Si(100)-2×1 with the dangling bond of every dimer atom saturated by one F, etch step (*Si)2(*SiF)SiF + MeOH(g) → (*Si)2(*SiF)Si(OCH3) + HF(g) (MeOH replacing F), 1.18 nm² surface cell
functional: HSE06-D3(BJ)//r2SCAN+rVV10
remark: its k-points omit Γ, so the gap may be too wide
vacuum-aligned lowest unoccupied level of the product slab, free of gaseous products: -4.75 eV